DFT results

Formula; Theory; Remark; Log10 of the desorption rate constant in s⁻¹ (200 °C); Log10 of the desorption rate constant in s⁻¹ (300 °C); Log10 of the desorption rate constant in s⁻¹ (400 °C)
CF2CCHC(CF2)OH on the θ-CuAl2(101) surface terminated by Al and Cu; detailed balance with unit sticking on optB88-vdW//rev-vdW-DF2; the same calculation in rev-vdW-DF2 missed its lab check on binding energies; -6.0; -1.6; 1.5